First-principles data

According to DFT-HSE06, Mn₂CoGe (F-43m) (-2% biaxial strain in the (001) plane) has a calculated band gap of 0.00 eV. According to SCAN+rVV10, AgSbS (C2/m) (at 3 GPa) has a calculated band gap of 0.00 eV. At the HSE12s level, B₂AsSb (R3m) (+3% uniaxial strain along [1-100]) shows a calculated band gap of 1.00 eV. At the r2SCAN+D3(BJ) level, La₂B₂O₄SeS (Cm) shows a calculated band gap of 3.07 eV. At the GW (G₀W₀@PBEsol) level, VRh₃ (Pm-3m) (+2.4% uniaxial strain along [001]) shows a calculated band gap of 0.00 eV. At the PBEsol+SOC level, GdSnN (P4/nmm) shows a calculated band gap of 0.00 eV. At the DFT-HSE06 level, Co₂Fe₃ (C2/m) shows a calculated band gap of 0.00 eV. According to PBEsol+DMFT, Mg₄Mn₄Sn₃Ge (I4mm) has a calculated band gap of 0.00 eV. According to DFT-PBEsol, AgFe₂IO₆ (R3) has a calculated band gap of 0.84 eV. According to DFT-HSE06, Mg3Zn2O5 (I4/mmm) has a calculated band gap of 4.01 eV. According to DFT-r2SCAN, NiPdZn₂As₂ (P-4m2) (+0.75% uniaxial strain along [100]) has a calculated band gap of 0.00 eV. At the DFT-HSE06 level, Ti2Rh4SiGe (Cmmm) (+1.5% biaxial strain in the (001) plane, other dimensions held) shows a calculated band gap of 0.00 eV.